First-principles data

crystal & symmetry & theory & result \\
\hline
Sc2Co5Zn5 & Pmmm & r2SCAN & magnetisation 0.45 T; spin polarisation at Fermi level -18 % \\
Co2Sc & Fd-3m, cubic & r2SCAN & magnetisation 0.60 T; spin polarisation at Fermi level -61 % \\
Cr2InFeO8 & C2/m, monoclinic & r2SCAN+U & magnetisation 0.23 T \\
ZrCo2Ni & P4/mmm & r2SCAN & magnetisation 0.40 T; spin polarisation at Fermi level -88 % \\